Simulation summary

1. Na–Y pair (neutral atoms, isolated), lowest electronic state found, head-on collision, by centre-of-mass energy: scalar-relativistic MP2 (remark: not checked against measurements) closest-approach distance at 1000 eV 0.4808 angstrom, closest-approach distance at 3000 eV 0.3134 angstrom
2. Ga–In pair (neutral atoms, isolated), lowest electronic state found, head-on collision, by centre-of-mass energy: scalar-relativistic r²SCAN (remark: not checked against measurements) closest-approach distance at 1000 eV 0.634 angstrom, closest-approach distance at 3000 eV 0.457 angstrom
3. Al–Ti pair (neutral atoms, isolated), lowest electronic state found, head-on collision, by centre-of-mass energy: scalar-relativistic ωB97M-V (remark: not checked against measurements) closest-approach distance at 1 eV 1.952 angstrom, closest-approach distance at 3 eV 1.765 angstrom, closest-approach distance at 10 eV 1.461 angstrom, closest-approach distance at 30 eV 1.196 angstrom, closest-approach distance at 100 eV 0.921 angstrom, closest-approach distance at 300 eV 0.650 angstrom
4. Ru–Sb pair (neutral atoms, isolated), lowest electronic state found, head-on collision, by centre-of-mass energy: scalar-relativistic Hartree-Fock (remark: not checked against measurements) closest-approach distance at 3000 eV 0.512 angstrom
5. an isolated pair of neutral Ar and Mn atoms, lowest electronic state found, head-on collision, by centre-of-mass energy: scalar-relativistic MP2 (remark: not checked against measurements) closest-approach distance at 1000 eV 0.4805 angstrom, closest-approach distance at 3000 eV 0.3212 angstrom
6. Sr–Sn pair (neutral atoms, isolated), lowest electronic state found, head-on collision, by centre-of-mass energy: scalar-relativistic PBE0 (remark: not checked against measurements) closest-approach distance at 1 eV 2.383 angstrom, closest-approach distance at 3 eV 2.175 angstrom, closest-approach distance at 10 eV 1.847 angstrom, closest-approach distance at 30 eV 1.542 angstrom, closest-approach distance at 100 eV 1.214 angstrom, closest-approach distance at 300 eV 0.940 angstrom
7. K–Os pair (neutral atoms, isolated), lowest electronic state found, head-on collision, by centre-of-mass energy: scalar-relativistic ωB97M-V (remark: not checked against measurements; lacks spin-orbit coupling, which matters here) closest-approach distance at 1 eV 2.068 angstrom, closest-approach distance at 3 eV 1.862 angstrom, closest-approach distance at 10 eV 1.593 angstrom, closest-approach distance at 30 eV 1.353 angstrom, closest-approach distance at 100 eV 1.076 angstrom
8. Al–Te pair (neutral atoms, isolated), lowest electronic state found, head-on collision, by centre-of-mass energy: scalar-relativistic LDA (remark: not checked against measurements) closest-approach distance at 1 eV 1.787 angstrom, closest-approach distance at 3 eV 1.717 angstrom, closest-approach distance at 10 eV 1.558 angstrom, closest-approach distance at 30 eV 1.324 angstrom, closest-approach distance at 100 eV 1.026 angstrom, closest-approach distance at 300 eV 0.787 angstrom